Relaxed structures from a DFT study of one H2 molecule on free-standing monolayer 1H-MoS2 with a vacancy of one Mo and three of its S neighbours (cut from the upper face)

They can include metastable forms, forms that only their symmetry keeps from distorting, and reference structures, such as a clean host or a free molecule. Many lattices were held, and may come from another functional. Learned potentials proposed many of the starting structures, and made any amorphous part.

A sheet (2 H, 26 Mo and 51 S atoms), relaxed in r2SCAN+rVV10:
79
Lattice="14.2902 8.2505 0 -14.2902 8.2505 0 0 0 17" pbc="T T F"
S -3.206 1.851 4.456
S -1.615 4.603 4.488
S 1.641 4.574 4.531
S 9.497 7.347 4.488
S -11.086 10.058 4.541
S -3.141 12.793 4.532
S 0.036 12.822 4.541
S -7.975 4.604 4.605
S -4.792 4.584 4.577
S 4.78 4.59 4.574
S -9.568 7.339 4.584
S -6.362 7.327 4.583
S -3.189 7.334 4.565
S 0.006 7.325 4.56
S 3.189 7.34 4.573
S 6.344 7.345 4.565
S -7.926 10.086 4.574
S -4.762 10.069 4.573
S -1.586 10.066 4.574
S 1.593 10.072 4.573
S 4.764 10.096 4.583
S 7.924 10.108 4.577
S -6.341 12.834 4.56
S 3.15 12.867 4.584
S 0.068 1.599 4.95
S -1.35 15.644 4.952
Mo -1.599 2.765 5.96
Mo 11.096 8.253 5.96
Mo -4.746 2.74 6.114
Mo 1.649 2.787 6.075
Mo -6.365 5.502 6.15
Mo -3.179 5.495 6.114
Mo 0.007 5.46 6.087
Mo 3.189 5.51 6.134
Mo 6.367 5.512 6.123
Mo -4.768 8.242 6.139
Mo -1.59 8.231 6.123
Mo 1.593 8.237 6.129
Mo -11.122 8.299 6.136
Mo -7.944 8.254 6.134
Mo 4.768 8.258 6.14
Mo 7.942 8.256 6.114
Mo -9.512 11.007 6.129
Mo -6.337 11.003 6.129
Mo -3.177 10.984 6.134
Mo 0.002 10.984 6.129
Mo 3.17 11.003 6.134
Mo 6.343 11.011 6.15
Mo -1.589 13.679 6.076
Mo 1.542 13.733 6.136
Mo -4.726 13.765 6.087
Mo -9.578 5.53 6.154
S -13.12 7.575 6.985
S -3.021 1.744 7.598
S -1.566 4.498 7.616
S 9.612 7.358 7.616
S 3.135 1.859 7.695
S -7.969 4.601 7.707
S -4.749 4.564 7.683
S 1.571 4.564 7.67
S 4.784 4.591 7.688
S 7.979 4.608 7.664
S -6.361 7.336 7.704
S -3.171 7.311 7.689
S -0.001 7.287 7.664
S 3.18 7.333 7.698
S 6.373 7.341 7.689
S -9.585 7.395 7.699
S -7.928 10.094 7.688
S -4.761 10.08 7.698
S -1.584 10.062 7.688
S 1.585 10.069 7.688
S 4.756 10.091 7.704
S 7.963 10.081 7.683
S -3.168 12.858 7.67
S -0.042 12.856 7.695
S 3.094 12.854 7.699
H 13.804 8.002 12.364
H 13.408 8.603 12.544

A sheet (2 H, 26 Mo and 51 S atoms), relaxed in r2SCAN+rVV10:
79
Lattice="14.2902 8.2505 0 -14.2902 8.2505 0 0 0 17" pbc="T T F"
S -3.225 1.872 6.798
S -1.619 4.619 6.854
S 1.64 4.566 6.918
S 9.479 7.328 6.883
S -11.086 10.053 6.941
S -4.805 4.593 6.958
S 4.783 4.589 6.972
S -9.572 7.333 7
S -6.366 7.334 6.982
S -3.194 7.348 6.956
S 0.002 7.334 6.95
S 3.187 7.339 6.968
S 6.333 7.343 6.96
S -7.923 10.089 6.98
S -4.751 10.088 6.992
S -1.586 10.084 7
S 1.592 10.084 6.996
S 4.75 10.105 6.993
S 7.909 10.111 6.965
S -6.327 12.839 6.98
S -3.107 12.829 7.018
S 3.109 12.888 7.049
S 6.297 12.861 7.012
S 0.012 12.856 7.06
S 0.063 1.578 7.344
S -1.379 15.61 7.329
Mo -1.607 2.771 8.313
Mo 11.101 8.3 8.289
Mo -4.745 2.742 8.488
Mo 1.642 2.78 8.466
Mo 4.776 2.758 8.529
Mo -6.369 5.504 8.544
Mo -3.183 5.498 8.492
Mo 0.003 5.46 8.465
Mo 3.184 5.505 8.525
Mo 6.363 5.515 8.527
Mo -4.769 8.243 8.54
Mo -1.594 8.227 8.524
Mo 1.592 8.229 8.528
Mo -7.945 8.257 8.54
Mo 4.764 8.256 8.54
Mo 7.927 8.26 8.502
Mo -6.341 11.006 8.543
Mo -4.724 13.76 8.525
Mo -9.577 5.532 8.582
Mo -11.117 8.306 8.551
Mo -3.175 10.987 8.576
Mo 0.007 10.962 8.576
Mo 3.169 11 8.565
Mo 6.339 11.015 8.551
Mo 1.527 13.734 8.647
Mo -1.585 13.66 8.678
S -13.081 7.592 9.487
S -3 1.745 9.972
S -1.572 4.489 9.983
S 9.626 7.405 9.984
S 3.133 1.874 10.098
S -7.956 4.598 10.115
S -4.745 4.559 10.063
S 1.559 4.561 10.055
S 4.776 4.593 10.085
S 7.959 4.612 10.083
S -6.36 7.332 10.105
S -3.175 7.298 10.081
S -0.005 7.271 10.055
S 3.178 7.321 10.095
S 6.371 7.345 10.089
S -9.577 7.405 10.116
S -1.589 10.027 10.117
S 1.6 10.03 10.112
S -7.936 10.097 10.095
S -4.775 10.064 10.112
S 4.768 10.081 10.115
S 7.969 10.084 10.068
H -1.754 15.035 10.14
H -0.968 14.984 10.089
S 0.01 12.732 10.202
S -3.232 12.8 10.166
S 3.126 12.838 10.154

A sheet (2 H, 26 Mo and 51 S atoms), relaxed in r2SCAN+rVV10:
79
Lattice="14.2902 8.2505 0 -14.2902 8.2505 0 0 0 17" pbc="T T F"
S -1.599 4.588 5.684
S 1.656 4.559 5.728
S 9.512 7.332 5.684
S -11.071 10.044 5.735
S 11.1 10.086 5.652
S -3.125 12.779 5.728
S 0.051 12.807 5.736
S -4.776 4.571 5.772
S 4.796 4.576 5.77
S -9.551 7.324 5.778
S -6.345 7.313 5.779
S -3.173 7.32 5.761
S 0.022 7.31 5.756
S 3.204 7.324 5.769
S 6.359 7.33 5.761
S -7.911 10.071 5.769
S -4.746 10.055 5.769
S -1.57 10.051 5.771
S 1.609 10.057 5.769
S 4.78 10.08 5.778
S 7.939 10.093 5.772
S -6.325 12.819 5.756
S 6.332 12.84 5.8
S 3.167 12.851 5.778
S 0.082 1.584 6.143
S -1.337 15.629 6.144
Mo -1.583 2.75 7.156
Mo 11.111 8.237 7.157
Mo 1.664 2.771 7.27
Mo 0.023 5.445 7.283
Mo -6.349 5.488 7.345
Mo -3.163 5.481 7.31
Mo 3.204 5.495 7.33
Mo 6.383 5.497 7.319
Mo -7.928 8.24 7.329
Mo -4.752 8.228 7.335
Mo -1.574 8.216 7.319
Mo 1.609 8.222 7.325
Mo 4.784 8.243 7.335
Mo 7.957 8.241 7.311
Mo -11.105 8.285 7.328
Mo -9.497 10.992 7.324
Mo -6.321 10.988 7.325
Mo -3.162 10.97 7.33
Mo 0.017 10.97 7.325
Mo 3.186 10.988 7.329
Mo 6.358 10.996 7.345
Mo 9.56 10.976 7.309
Mo -1.573 13.665 7.271
Mo 1.558 13.716 7.329
Mo -4.71 13.75 7.284
Mo 4.729 13.765 7.349
S 1.185 15.811 8.169
S -1.55 4.482 8.812
S 9.627 7.343 8.813
S 11.282 9.982 8.793
S 3.15 1.843 8.889
S 1.587 4.548 8.866
S -4.734 4.551 8.878
S 4.799 4.575 8.883
S -6.345 7.322 8.9
S -3.155 7.296 8.885
S 0.015 7.272 8.86
S 3.196 7.318 8.894
S 6.388 7.327 8.885
S -9.57 7.38 8.893
S -1.568 10.048 8.883
S -7.913 10.08 8.883
S -4.745 10.065 8.894
S 1.601 10.055 8.883
S 4.772 10.076 8.9
S 7.978 10.067 8.878
S -6.296 12.844 8.86
S -3.152 12.844 8.866
S -0.026 12.842 8.89
S 3.11 12.839 8.894
S 6.337 12.837 8.902
H -0.52 0.724 10.637
H -0.474 0.513 11.348

A sheet (2 H, 26 Mo and 51 S atoms), relaxed in r2SCAN+rVV10:
79
Lattice="14.2902 8.2505 0 -14.2902 8.2505 0 0 0 17" pbc="T T F"
S 11.085 10.058 5.95
S 1.643 4.528 6.027
S -1.613 4.56 5.982
S 9.496 7.304 5.981
S -11.084 10.013 6.036
S -3.139 12.749 6.024
S 0.038 12.778 6.034
S -4.79 4.542 6.07
S 4.782 4.546 6.069
S -9.566 7.295 6.079
S -6.359 7.285 6.078
S -3.187 7.292 6.061
S 0.007 7.278 6.056
S 3.19 7.295 6.068
S 6.345 7.301 6.06
S -7.924 10.041 6.068
S -4.76 10.026 6.068
S -1.583 10.022 6.07
S 1.594 10.028 6.069
S 4.765 10.053 6.078
S 7.925 10.064 6.07
S -6.339 12.789 6.054
S 3.153 12.822 6.078
S 6.318 12.811 6.1
S 0.069 1.552 6.449
S -1.353 15.599 6.437
Mo -1.598 2.722 7.454
Mo 11.096 8.208 7.453
Mo 1.652 2.742 7.572
Mo 0.008 5.414 7.583
Mo -6.363 5.459 7.644
Mo -3.177 5.452 7.609
Mo 3.19 5.465 7.63
Mo 6.369 5.468 7.618
Mo -7.942 8.211 7.629
Mo -4.765 8.2 7.635
Mo -1.588 8.187 7.62
Mo 1.594 8.192 7.625
Mo 4.769 8.214 7.635
Mo 7.943 8.212 7.608
Mo -11.12 8.255 7.632
Mo -3.175 10.941 7.629
Mo 0.004 10.941 7.624
Mo 9.545 10.947 7.607
Mo -9.509 10.963 7.624
Mo -6.335 10.959 7.624
Mo 3.171 10.959 7.629
Mo 6.344 10.967 7.644
Mo -1.587 13.637 7.568
Mo -4.724 13.722 7.58
Mo 1.544 13.688 7.629
Mo 4.715 13.735 7.649
S 1.171 15.781 8.48
S -1.565 4.453 9.112
S 9.612 7.314 9.11
S 11.267 9.952 9.09
S 3.14 1.815 9.191
S -4.748 4.521 9.177
S 1.573 4.519 9.167
S 4.787 4.547 9.183
S 0 7.241 9.16
S -9.582 7.349 9.195
S -6.359 7.292 9.2
S -3.17 7.268 9.184
S 3.181 7.289 9.193
S 6.374 7.298 9.183
S -4.758 10.038 9.193
S -1.581 10.019 9.183
S 1.586 10.025 9.183
S 4.758 10.048 9.2
S 7.964 10.038 9.176
S -7.925 10.051 9.183
S -6.308 12.816 9.158
S -3.165 12.817 9.163
S -0.041 12.814 9.188
S 3.095 12.81 9.194
S 6.324 12.807 9.201
H 0.405 1.686 10.94
H -0.324 1.793 11.05
